First-principles data

single Cr atom adsorbed at the B step edge (triangular microfacet) of Cu(111) by DFT-PBEsol → relative energy of the lower-edge step site (terrace = 0) -0.711 eV
single Al atom adsorbed at the B step edge (triangular microfacet) of Ir(111) by DFT-PBEsol → relative energy of the lower-edge step site (terrace = 0) -0.998 eV
isolated Ag adatom on Re(0001) at an A step (square microfacet) by RPBE → relative energy of the lower-edge step site (terrace = 0) -0.372 eV
isolated Ti adatom on Au(111) at an A step (square microfacet) by DFT-PBEsol (remark: the adatom is metastable, as it's lower once it enters or rearranges the surface) → relative energy of the lower-edge step site (terrace = 0) -1.181 eV
single Ta atom adsorbed at the B step edge (triangular microfacet) of Al(111) by DFT-PBEsol (remark: the adatom is metastable, as it's lower once it enters or rearranges the surface; the adatom is partly embedded, or the surface buckles under it) → relative energy of the lower-edge step site (terrace = 0) -1.669 eV
stepped Nb(110) surface with a single Hf adatom at a close-packed step by RPBE (remark: the slab's magnetism may be an artefact) → relative energy of the lower-edge step site (terrace = 0) -1.143 eV
single Rh atom adsorbed at the B step edge (triangular microfacet) of Pd(111) by r2SCAN+rVV10 (remark: the adatom is metastable, as it's lower once it enters or rearranges the surface; the slab's magnetism may be an artefact) → relative energy of the lower-edge step site (terrace = 0) -1.015 eV